Calculated properties

- In₂SbTe (space group P4/mmm): r2SCAN, for the best-conducting or the mean polarisation lowest plasmon energy (best-conducting or mean polarization) 13.82 eV
- Ca2MgN (space group R-3m): r2SCAN+rVV10, for the best-conducting or the mean polarisation (remark: above a zero of ε1 at 2.99 eV that is too damped to count) lowest plasmon energy (best-conducting or mean polarization) 4.86 eV
- ZrIrBe (space group Pnma), wavelength: 450, thickness: 10: PBEsol, for the best-conducting or the mean polarisation lowest plasmon energy (best-conducting or mean polarization) 20.87 eV
- ThNi2P2 (space group Pnma): r2SCAN, for the best-conducting or the mean polarisation (remark: above a zero of ε1 at 0.78 eV that is too damped to count) lowest plasmon energy (best-conducting or mean polarization) 17.44 eV
- MgAl (space group P4/mmm): r2SCAN, for the best-conducting or the mean polarisation lowest plasmon energy (best-conducting or mean polarization) 13.50 eV
- Nb₂₂Cd₅C₂₂ (space group I4/mmm): r2SCAN, for the best-conducting or the mean polarisation (remark: above a zero of ε1 at 2.67 eV that is too damped to count) lowest plasmon energy (best-conducting or mean polarization) 17.85 eV
- KCu₂Se₂ (space group I4/mmm): r2SCAN, for the best-conducting or the mean polarisation lowest plasmon energy (best-conducting or mean polarization) 1.47 eV
- Ca₂Mg₂Cd (space group I4/mmm): r2SCAN, for the best-conducting or the mean polarisation lowest plasmon energy (best-conducting or mean polarization) 9.72 eV
- AcTeS (space group I4/mmm): r2SCAN, for the best-conducting or the mean polarisation lowest plasmon energy (best-conducting or mean polarization) 2.60 eV
- TlBa₂TeO₆ (space group Fm-3m), wavelength: 633, thickness: 200: PBEsol, for the best-conducting or the mean polarisation lowest plasmon energy (best-conducting or mean polarization) 1.11 eV, photon energy at which the imaginary part of the interband dielectric function reaches 1 (highest-conductivity polarization or polarization average) 1.12 eV
- BaTl₂Sb (space group P4/mmm), wavelength: 532, thickness: 10: PBEsol, for the best-conducting or the mean polarisation lowest plasmon energy (best-conducting or mean polarization) 10.35 eV
- LiRuGa₂ (space group Fm-3m): r2SCAN, for the best-conducting or the mean polarisation lowest plasmon energy (best-conducting or mean polarization) 3.78 eV
- SrIr₂As₂ (space group I4/mmm), wavelength: 633, thickness: 10: r2SCAN, for the best-conducting or the mean polarisation (remark: above a zero of ε1 at 2.20 eV that is too damped to count) lowest plasmon energy (best-conducting or mean polarization) 8.17 eV
- KAg2Sn2 (space group I4/mmm), wavelength: 633, thickness: 10: PBEsol, for the best-conducting or the mean polarisation lowest plasmon energy (best-conducting or mean polarization) 3.52 eV
- ScMg₆AlB₄ (space group P-6m2): r2SCAN, for the best-conducting or the mean polarisation lowest plasmon energy (best-conducting or mean polarization) 6.81 eV
- NaCaPt₂P₂ (space group P-6m2): r2SCAN+rVV10, for the best-conducting or the mean polarisation lowest plasmon energy (best-conducting or mean polarization) 16.11 eV
- PdIn (space group Pm-3m): r2SCAN, for the best-conducting or the mean polarisation lowest plasmon energy (best-conducting or mean polarization) 11.58 eV
- Ti2Al7C (space group R-3m): r2SCAN, for the best-conducting or the mean polarisation lowest plasmon energy (best-conducting or mean polarization) 16.41 eV
- LiNiSn (space group R-3m), wavelength: 633, thickness: 10: PBEsol, for the best-conducting or the mean polarisation lowest plasmon energy (best-conducting or mean polarization) 13.48 eV
- Bi₂Ti₂Po₂S₃ (space group P-6m2), wavelength: 633, thickness: 10: r2SCAN, for the best-conducting or the mean polarisation lowest plasmon energy (best-conducting or mean polarization) 6.19 eV
- Mg₃Pd₃InSb₂ (space group P3m1): r2SCAN, for the best-conducting or the mean polarisation lowest plasmon energy (best-conducting or mean polarization) 2.49 eV
- OsB (space group P-6m2): r2SCAN+rVV10, for the best-conducting or the mean polarisation lowest plasmon energy (best-conducting or mean polarization) 1.60 eV
- K₂Ba₂Pt (space group P-3m1), wavelength: 633, thickness: 10: r2SCAN, for the best-conducting or the mean polarisation lowest plasmon energy (best-conducting or mean polarization) 2.80 eV
- silver(II) oxide (AgO) (space group P6₂22): r2SCAN, for the best-conducting or the mean polarisation (remark: above a zero of ε1 at 1.98 eV that is too damped to count) lowest plasmon energy (best-conducting or mean polarization) 5.35 eV